Computed values

r2SCAN+rVV10 predicts that a surface O atom (bonded to Sn, and to Mo of the adsorbate; 0.1 Å above the adsorbate-free surface's top heavy atom) beside the adsorbed product of the step O-H* + MoO2Cl2 → O-MoO2Cl* + HCl on hydroxylated rutile SnO2(110), with 4.7 terminal OH and 4.7 bridging OH per nm² (coverage 0.78 per nm²) (remark: the product may have lower forms) has an O-Sn bond distance of 2.03 Å and a distance from surface O to the bonded Mo atom of the adsorbate of 1.81 Å.